Computed values

phosphorus(V) nitride in P2$_{1}$/c, (100) surface
functional: r2SCAN
ionization energy: 6.54 eV

zinc disulfide in P6$_{3}$/mmc, (0001) surface
functional: r2SCAN+rVV10
ionization energy: 4.93 eV

thallium gallium selenide in C2/c, (110) surface
functional: r2SCAN+rVV10
ionization energy: 4.71 eV

CaZn$_{3}$Fe$_{8}$O$_{16}$ in C2, (100) surface
functional: r2SCAN+U
ionization energy: 4.75 eV

MnHfO$_{3}$ in R$\bar{3}$, (0001) surface
functional: r2SCAN
ionization energy: 4.45 eV

Na2Cd3S6 in C2, (001) surface
functional: r2SCAN+rVV10
ionization energy: 4.39 eV

Cs$_{2}$Hg(TeO$_{3}$)$_{2}$ in C2/m, (11$\bar{2}$) surface
functional: r2SCAN
ionization energy: 5.56 eV

BaBi$_{2}$O$_{6}$ in P$\bar{3}$1m, (0001) surface
functional: r2SCAN
ionization energy: 5.19 eV